Simulation summary

Within DFT (PBEsol), LiNbO3-type lithium tantalate (+2% axial strain along [11-20] at fixed cross-section) (remark: doubtful) is found to have a direction-averaged hole mass mh (harmonic mean) of 2.362 mₑ.